Simulation summary

When ordered NiSe0.5Te0.5 (P-3m1) (constrained to the Cr2SeTe lattice) is calculated with PW91, the magnetic moment is 0.15 μ_B/atom.
We ran LAK on ordered In0.25Al0.75N (Cm) and found that its electron effective mass is 0.28 m0.
When Hg1 La2 (P63/mmc) is calculated with LDA, the DOS within ~0.2 eV of EF is 1.324 states/eV per atom.
We ran PBEsol on C1 Na4 S6 Si1 (C2) and found that its electron effective mass is 0.86 m0.